r2SCAN on r2SCAN+rVV10 geometries run on bare (0001) face of beta-Si3N4, surface N atom (bonded to 2 Si, and to Ti of the adsorbate; 0.3 Å below the adsorbate-free surface's top heavy atom; N-Si 1.68 to 1.72 Å, N-adsorbate Ti 2.34 Å) beside reacted Ti(NMe2)4 (split into C6H18N3Ti (on N and Si) and C2H6N (on Si)), at a coverage of 0.67/nm² (remark: the surface is metastable, as it has a lower form; other products may be lower) finished: Bader charge on N in the ground state = -2.14 e, QTAIM charge of N in the presence of the core hole, including the hole's charge = -1.64 e